First-principles data

With vdW-DF2, we obtain for SrAg5 (#191) a formation energy of -0.26 eV per atom.
With r2SCAN+rVV10, we obtain for YLuInF7 (#38) a hole mass (harmonic mean over directions) of 3.685 m_e.
Calculations on Ga3Al2BAs6 (#156) (-0.8% biaxial strain in the (0001) plane) with CAM-B3LYP yield a volume of 21.0 Å³ per atom.
Calculations on TiAgNiAl (#216) with MACE-MPA-0 (machine-learned potential) yield a volume of 14.8 Å³ per atom.
Calculations on YSc3O8 (#8) with HSE06+BSE yield a binding energy of the lowest direct exciton of 1.121 eV, an energy of the lowest bright exciton of 4.324 eV and a refractive index at 589 nm with excitons of 2.128.
With PBEsol+U, we obtain for BeCd3STe3 (R3m) an electron effective mass of 0.09 electron masses.
With PBE0, we obtain for Cu2MgSiO4 (#12) a bulk modulus of 159 GPa.
With r²SCAN, we obtain for RuRhAl2 (P4/mmm) a density of states within about 0.2 eV of the Fermi level of 0.360 states/eV per atom, a mean Fermi velocity of 6.465 10⁵ m/s, a shear modulus (Hill average) of 127.9 GPa, a Young's modulus (Hill average) of 321.6 GPa, an elastic constant C11 of 389.9 GPa and an elastic constant C12 of 135.2 GPa.
With HSE06, we obtain for ordered CaSn0.5Ge0.5S2 (#10) a calculated smallest direct gap of 1.780 eV.
Calculations on ZnGaAlS2O2 (#5) (+1% biaxial strain in the (001) plane) with GGA-PBEsol yield an energy relative to the unstrained cell of 1.676 meV/atom and a mean in-plane stress, positive in tension of 1.633 GPa.
Calculations on polonium dioxide (#225) (+3% biaxial strain in the (001) plane) with r²SCAN (remark: without LO-TO splitting) yield a highest zone-center phonon of 470 cm⁻¹.
With r2SCAN+rVV10+SOC, we obtain for In4Sn4Bi3Sb (#215) a formation energy of 0.16 eV per atom.
Calculations on Nb2VAu9 (P-3m1) with PET-OMat-S (machine-learned potential) yield a formation energy of 0.14 eV per atom.
With SevenNet-l3i5 (machine-learned potential), we obtain for HfNi2B2 (I4/mmm) a bulk modulus of 206 GPa.
Calculations on B2NP (#122) (at 1.5 GPa) with M08-SO yield a calculated band gap of 5.84 eV.
With GFN1-xTB (tight binding), we obtain for AlB3P2As2 (#156) a calculated band gap of 0.16 eV.
Calculations on Zn3WN4 (#121) with HLE17 yield an electron effective mass of 0.69 electron masses.
Calculations on barium phosphide (#164) with BEEF-vdW yield a volume of 36.4 Å³ per atom.
Calculations on YScAg (I4mm) with OFR2 yield a density of states within about 0.2 eV of the Fermi level of 1.708 states/eV per atom and a mean Fermi velocity of 1.947 10⁵ m/s.
With LDA, we obtain for 3R-indium monoselenide (-1.6% uniaxial strain along [11-20]) a calculated band gap of 0.28 eV. Experimentally, unstrained InSe (rhombohedral, R3m) has a band gap of 1.32 eV (indirect).
With r²SCAN, we obtain for Ba2PdPtGe6 (#38) a formation energy of -0.63 eV per atom.
With SevenNet-l3i5 (machine-learned potential), we obtain for Er2BiTe (#166) a lowest optical phonon at the zone centre (negative if imaginary) of 62.70 cm⁻¹.
With PET-OMat-S (machine-learned potential), we obtain for Al5Ni (#123) (remark: without LO-TO splitting) a highest zone-center phonon of 299 cm⁻¹.
Calculations on TiCr2 (#227) (-0.5% uniaxial strain along [111]) with PET-OMat-S (machine-learned potential) yield a lowest optical phonon at the zone centre (negative if imaginary) of 230.0 cm⁻¹.